Calculated properties

- Na2NbO6Ta (R3), +1% isotropic strain within the (0001) plane: r2SCAN volume 12 Å³ per atom
- titanium orthosilicate (Cmmm), +4.5% strain along the [001] axis, no transverse cell relaxation: r2SCAN computed band gap 1.6 eV
- CoFe (R-3m), input structure in space group R-3m: PET-OMat-S (machine-learned potential) formation energy 0.1 eV per atom
- Ag6CdCl8 (Fm-3m): GFN1-xTB (tight binding) lowest optical phonon at the zone centre (negative if imaginary) 21.42 cm⁻¹
- CaO3W (Pm-3m), 2 GPa: PET-OMat-S (machine-learned potential) volume 13 Å³ per atom
- Al3CuIn2O8 (Cm), +0.8% isotropic strain within the (001) plane: PBE largest spin moment on one atom 0.091 μB, energy relative to the unstrained cell 1.079 meV/atom, mean in-plane stress, positive in tension 1.912 GPa
- CoFe6Pt (P4/mmm): PBE volume 12 Å³ per atom
- LaNiIn2 (Cmmm): PBEsol volume 23 Å³ per atom